Simulation summary

Compound	Space group	Case	Functional	Remark	Result	observed
hexagonal Zr₂Pt₂GaAl	P6̄m2	-	LAK	-	density of states within about 0.2 eV of the Fermi level 0.574 states/eV per atom	-
Kr	Im-3m	at 4 GPa	HSE06+BSE	-	binding energy of the lowest direct exciton 0.981 eV; energy of the lowest bright exciton 8.013 eV; refractive index at 589 nm with excitons 1.681	Kr (solid, Fm-3m) at ambient pressure: exciton binding energy = 1.5 eV (single crystal, n=1 Frenkel exciton), refractive index = 1.346 (at 546.1 nm, solid at the triple point)
hexagonal Ta₂SC	P6₃/mmc	-	PBEsol	-	density of states within about 0.2 eV of the Fermi level 0.362 states/eV per atom	-
trigonal SrHfTeO₆	P312	on the lattice of SrPtTeO6	r²SCAN0	-	calculated band gap 6.45 eV	-
monoclinic C₃H₃IN₂O₃	P2₁/m	-	SCAN+rVV10	doubtful	hole mass (harmonic mean over directions) 1.985 m_e	-
Pd2AlPb3	Fmm2	on the lattice of Pd2InPb3	HSEsol	-	density of states within about 0.2 eV of the Fermi level 0.343 states/eV per atom	-
CoReSe4	Cmmm	-	r2SCAN	-	volume 19.6 Å³/atom	-
LiSc2OsO6	P21/c	-	SevenNet-0 (machine-learned potential)	-	shear modulus (Hill average) 42.27 GPa; Young's modulus (Hill average) 109.0 GPa; Poisson's ratio (Hill average) 0.289; longitudinal speed of sound in a polycrystal 4.968 km/s; transverse speed of sound in a polycrystal 2.707 km/s; elastic Debye temperature 403.9 K	-